DFT results

r2SCAN+rVV10 gives trigonal Co1 Cr1 H2 O4 [P-3m1, trigonal] a cell volume per atom of 7.9 Å³ per atom. r2SCAN gives ZrS3 [P21/m] a cell volume per atom of 21.7 Å³ per atom.